First-principles data

With MACE-MPA-0 (machine-learned potential), we obtain for Pb2Zn2SeTe3 (Pmmm) (remark: without LO-TO splitting) an ω_max(Γ) of 145 cm^-1.

With DFT-PBEsol, we obtain for GeSi2O6 (C222) (-0.8% uniaxial strain along [001]) a cell volume per atom of 14.8 Å³ per atom.